compound, space group, theory, electronic density of states near the Fermi level (within about 0.2 eV) [states/eV per atom]
Hf4Nb4ZnIn, Cmmm, PBEsol, 0.952